Simulation summary

| formula | system | theory | remark | Si 2p3/2 binding energy (referenced to the vacuum level of the adsorbate-free surface, calibrated to one measured line) [eV] | XPS chemical shift of Si 2p3/2 from the substrate component [eV] |
|---|---|---|---|---|---|
| Si0.5Ge0.5(100)-p(2×2) (clean, asymmetric-dimer model) | surface Si atom (bonded to Si and 2 Ge, and to Cl of the adsorbate; 0.6 Å below the adsorbate-free surface's top heavy atom) beside intact adsorbed AlMe2Cl, coverage 0.82 per nm² | PBEsol ΔSCF on r2SCAN+rVV10 geometries | its lab check passed, but had no case like this; one random arrangement of the alloy; at best metastable, as a reacted form is lower | 104.87 | 0.58 |